Cr$_{6}$Ge$_{5}$P in R32, rhombohedral
functional: GGA-PBE
density of states within about 0.4 eV of the Fermi level: 0.827 states/eV per atom

Si7C4Ge3 in R3m, at 3 GPa
functional: AM05
density of states within about 0.4 eV of the Fermi level: 0.237 states/eV per atom

intermetallic Ag$_{2}$CuAl$_{9}$ in P4/mmm, tetragonal, +2.4% (001) biaxial strain
functional: GGA-PBEsol
density of states within about 0.4 eV of the Fermi level: 0.364 states/eV per atom
energy relative to the unstrained cell: 8.239 meV/atom
mean in-plane stress, positive in tension: 3.638 GPa

zirconium niobium nitride (ZrNbN$_{2}$) in Fd$\bar{3}$m, cubic
functional: revTPSS
density of states within about 0.4 eV of the Fermi level: 0.360 states/eV per atom

tungsten molybdenum nitride (W$_{4}$Mo$_{3}$N$_{7}$) in P$\bar{6}$m2, hexagonal, +2.4% biaxial strain in (11$\bar{2}$0), no Poisson relaxation
functional: r²SCAN
density of states within about 0.4 eV of the Fermi level: 0.578 states/eV per atom
energy relative to the unstrained cell: 30.79 meV/atom
mean in-plane stress, positive in tension: 19.07 GPa

ordered Ta$_{0.5}$Nb$_{0.5}$N in Amm2, orthorhombic, Amm2 ordering, 42% unlike pairs
functional: r²SCAN
density of states within about 0.4 eV of the Fermi level: 0.070 states/eV per atom

ordered MnGa$_{0.5}$Al$_{0.5}$Sn in P4mm, tetragonal, ferromagnetic order
functional: LAK
density of states within about 0.4 eV of the Fermi level: 0.434 states/eV per atom
spin polarisation near the Fermi level: -31.32 %
largest spin moment on one atom: 3.393 μB

niobium titanium oxide (NbTi$_{3}$O$_{8}$) in P2/m, monoclinic, shear strain of +1.5% between the [010] and [001] directions
functional: r²SCAN
remark: doubtful
density of states within about 0.4 eV of the Fermi level: 0.332 states/eV per atom